* OH-terminated amorphous SiO2 (4.1 OH nm⁻²), HfCl4 adsorbed on a full inhibitor layer of 1,2,4-triazole (bound by triazole + OH* → C2H2N3* + H2O; 3.4 per nm²), less one molecule per cell,, 1.45 nm² cell: r²SCAN+rVV10 (remark: one patch of a glass that a learned potential made; the slab has a lower form) shortest distance from the molecule's Hf to an inhibitor's N 2.40 Å, height of the precursor's Hf above the undisturbed layer's top heavy atom 0.5 Å, net Bader charge of the adsorbed molecule -0.11 e
* bare platinum(111), tetrakis(dimethylamido)hafnium adsorbed on a full inhibitor layer of aniline (bound by aniline → aniline*; 1.8 per nm²), 1.67 nm² cell: r²SCAN+rVV10 shortest distance from the molecule's Hf to an inhibitor's N 2.50 Å, height of the precursor's Hf above the undisturbed layer's top heavy atom 2.4 Å, net Bader charge of the adsorbed molecule 0.01 e